As₄Ga₃In₅Sb₄ (#160) by PET-MAD-S 1.6 (machine-learned potential) → energy of formation -0.27 eV per atom
Al₂Ga₂Lu (#139) by DFT-PBEsol → volume 18.2 Å³ per atom